{"compound": "MoTa5C5", "space_group": "No. 1", "method": "r2SCAN", "calculated density [g/cm³]": 13.51, "average nearest-neighbor distance [Å]": 2.144, "cell length a [Å]": 5.400, "b [Å]": 5.416, "lattice constant c [Å]": 5.441, "average distance between Mo and its 5 nearest neighbours [Å]": 2.213}
{"compound": "Ga2Cu6TiTa3", "space_group": "No. 8", "method": "r2SCAN", "calculated density [g/cm³]": 10.79, "average nearest-neighbor distance [Å]": 2.662, "cell length a [Å]": 7.498, "b [Å]": 7.650, "lattice constant c [Å]": 6.253, "angle β between the conventional lattice vectors a and c [°]": 107.5}
{"compound": "NiCo3Mo4Ge4", "space_group": "No. 6", "method": "r2SCAN", "calculated density [g/cm³]": 9.503, "average nearest-neighbor distance [Å]": 2.400, "cell length a [Å]": 6.094, "b [Å]": 3.708, "lattice constant c [Å]": 7.037, "angle β between the conventional lattice vectors a and c [°]": 90.50}
{"compound": "Hg8N4I3Cl", "space_group": "No. 164", "method": "HSE06", "calculated density [g/cm³]": 7.707, "average nearest-neighbor distance [Å]": 2.412, "cell length a [Å]": 6.707, "lattice constant c [Å]": 11.49, "average distance between Cl and its 6 nearest neighbours [Å]": 3.353, "average distance between I and its 6 nearest neighbours [Å]": 3.427}
{"compound": "Pd3VTi5", "space_group": "No. 42", "method": "r2SCAN", "calculated density [g/cm³]": 7.212, "average nearest-neighbor distance [Å]": 2.689, "cell length a [Å]": 4.350, "b [Å]": 13.06, "lattice constant c [Å]": 9.880, "average distance between Ti and its 14 nearest neighbours [Å]": 2.912}
{"compound": "Y6PSb5", "space_group": "No. 12", "method": "r2SCAN", "calculated density [g/cm³]": 5.653, "average nearest-neighbor distance [Å]": 2.989, "cell length a [Å]": 7.510, "b [Å]": 12.99, "lattice constant c [Å]": 7.497, "angle β between the conventional lattice vectors a and c [°]": 109.5}
{"compound": "Mg3LiLa6Sr2", "space_group": "No. 107", "method": "r2SCAN", "calculated density [g/cm³]": 4.145, "average nearest-neighbor distance [Å]": 3.507, "cell length a [Å]": 5.656, "lattice constant c [Å]": 27.26, "average distance between Mg and its 13 nearest neighbours [Å]": 3.626, "average distance between Li and its 13 nearest neighbours [Å]": 3.628}
{"compound": "Y2Ba2SbAs", "space_group": "No. 63", "method": "r2SCAN", "calculated density [g/cm³]": 5.286, "average nearest-neighbor distance [Å]": 3.261, "cell length a [Å]": 6.758, "b [Å]": 17.68, "lattice constant c [Å]": 6.828, "average distance between As and its 4 nearest neighbours [Å]": 3.089}
{"compound": "Nb3Te2Se4", "space_group": "No. 1", "method": "r2SCAN+D3(BJ)", "calculated density [g/cm³]": 6.569, "average nearest-neighbor distance [Å]": 2.639, "cell length a [Å]": 6.096, "b [Å]": 6.106, "lattice constant c [Å]": 6.912, "average distance between Se and its 3 nearest neighbours [Å]": 2.598}
{"compound": "GaAlInP3", "space_group": "No. 8", "method": "r2SCAN", "calculated density [g/cm³]": 3.781, "average nearest-neighbor distance [Å]": 2.321, "cell length a [Å]": 13.42, "b [Å]": 3.937, "lattice constant c [Å]": 11.29, "angle β between the conventional lattice vectors a and c [°]": 116.3}
{"compound": "La4Y2C3Se3", "space_group": "C2/m", "method": "r2SCAN", "calculated density [g/cm³]": 5.964, "average nearest-neighbor distance [Å]": 2.726, "cell length a [Å]": 6.841, "b [Å]": 11.89, "lattice constant c [Å]": 7.269, "angle β between the conventional lattice vectors a and c [°]": 108.6}
{"compound": "PbIn4Ge3Te4", "space_group": "No. 6", "method": "r2SCAN+D3(BJ)", "calculated density [g/cm³]": 5.881, "average nearest-neighbor distance [Å]": 2.685, "cell length a [Å]": 7.439, "b [Å]": 4.281, "lattice constant c [Å]": 12.61, "angle β between the conventional lattice vectors a and c [°]": 101.4}